Computed values

1. amorphous In-Ga-Zn oxide (In:Ga:Zn = 1:4:1), Ga atom (with a share of the trapped electrons; neighbours O at 1.79, 1.99 and 2.15 Å; nearest metal In at 2.63 Å; 1.9 Å from the defect) at an O vacancy holding one H (charge -1; as H on metal; the missing O was bonded to 1 In and 2 Ga; nearest metals In at 1.7 Å, Ga at 1.9 Å, Ga at 1.9 Å, Ga at 3.2 Å and Ga at 3.6 Å): LAK on r²SCAN geometries (remark: such values missed their lab check; a learned potential made the glass; metals trap two of the electrons, and in HSE06 such forms are almost never as stable as charge +1) ⁷¹Ga quadrupolar coupling constant C_Q -45.8 MHz, EFG tensor asymmetry 0.43
2. a-Ga-Zn-O (cation ratio Ga:Zn = 2:1), Ga atom (bonded to 5 O; 3.60 Å from the defect) at an O vacancy (charge 0; the missing O was bonded to 3 Ga; nearest metals Ga at 1.5 Å, Ga at 1.9 Å, Ga at 2.2 Å, Ga at 3.1 Å and Zn at 3.4 Å): HSE06 on r²SCAN geometries (remark: such values missed their lab check; a learned potential made the glass; includes a lasting rearrangement of the glass; the sign means little, as η is near 1) ⁷¹Ga quadrupolar coupling constant C_Q 13.4 MHz
3. a-Ga-Zn-O (cation ratio Ga:Zn = 1:1), Ga atom (with a share of the trapped electrons; neighbours O at 1.86 and 1.94 Å; H at 1.59 Å; nearest metal Zn at 2.39 Å; 1.39 Å from the defect) at an O vacancy with one H 2.4 Å away (charge -1; as H on metal; the missing O was bonded to 1 Ga and 2 Zn; the metals nearest to the vacant site are Ga at 1.4 Å, Zn at 1.6 Å, Zn at 1.7 Å, Ga at 3.3 Å and Ga at 3.4 Å): HSE06 on r²SCAN geometries (remark: such values missed their lab check; a learned potential made the glass; metals trap two of the electrons) ⁷¹Ga quadrupolar coupling constant C_Q 21.0 MHz, EFG tensor asymmetry 0.66
4. non-crystalline In–Ga–Zn oxide with [In]:[Ga]:[Zn] = 2:3:1, Ga atom (bonded to 4 O; 3.54 Å from the defect) at an O vacancy holding two H (charge +2; as one H on metal and a hydroxyl; the missing O was bonded to 2 In and 2 Ga; nearest metals Ga at 1.9 Å, Ga at 2.4 Å, In at 2.5 Å, In at 3.0 Å and In at 3.4 Å): r2SCAN meta-GGA (remark: such values missed their lab check; a learned potential made the glass) ⁷¹Ga quadrupolar coupling constant C_Q -21.9 MHz, EFG tensor asymmetry 0.51
5. amorphous Ga2O3, Ga atom (neighbours O at 1.81, 1.82 and 1.83 Å; H at 1.68 Å; nearest metal Ga at 2.96 Å; 1.68 Å from the defect) at an O vacancy holding one H (charge +1; as H on metal; the missing O was bonded to 3 Ga; nearest metals Ga at 1.9 Å, Ga at 1.9 Å, Ga at 2.2 Å, Ga at 3.2 Å and Ga at 3.4 Å): HSE06 on r²SCAN geometries (remark: such values missed their lab check; a learned potential made the glass) ⁷¹Ga quadrupolar coupling constant C_Q 20.6 MHz, EFG tensor asymmetry 0.55
6. a-In-Ga-O (cation ratio In:Ga = 1:5), Ga atom (bonded to 5 O at 1.87 to 1.99 Å), defect-free, quenched sample 4: r²SCAN with semicore states (remark: such values missed their lab check; a learned potential made the glass) ⁷¹Ga quadrupolar coupling constant C_Q 10.1 MHz
7. a-Ga-Zn-O (cation ratio Ga:Zn = 5:1), Ga atom (bonded to 4 O at 1.81 to 1.91 Å), defect-free, quenched sample 6: r²SCAN with semicore states (remark: such values missed their lab check; a learned potential made the glass) ⁷¹Ga quadrupolar coupling constant C_Q 29.2 MHz
8. a-In-Ga-O (cation ratio In:Ga = 1:2), Ga atom (bonded to 5 O; 3.80 Å from the defect) at an O vacancy (charge +2; the missing O was bonded to 3 Ga; nearest metals Ga at 1.9 Å, Ga at 2.2 Å, Ga at 2.6 Å, In at 2.8 Å and Ga at 3.1 Å): LAK on r²SCAN geometries (remark: such values missed their lab check; a learned potential made the glass; includes a lasting rearrangement of the glass) ⁷¹Ga quadrupolar coupling constant C_Q -9.2 MHz
9. a-In-Ga-O (cation ratio In:Ga = 1:1), Ga atom (neighbours O at 1.88, 1.91, 1.98 and 1.99 Å; H at 1.69 Å; nearest metal Ga at 2.89 Å; 1.69 Å from the defect) at an O vacancy with one H 4.3 Å away (charge -1; as H on metal; the missing O was bonded to 1 In and 2 Ga; the metals nearest to the vacant site are Ga at 1.6 Å, Ga at 1.7 Å, In at 1.8 Å, Ga at 2.7 Å and Ga at 4.2 Å): r2SCAN meta-GGA (remark: such values missed their lab check; a learned potential made the glass; metals trap two of the electrons, and in HSE06 such forms are almost never as stable as charge +1) ⁷¹Ga quadrupolar coupling constant C_Q 19.9 MHz, EFG tensor asymmetry 0.84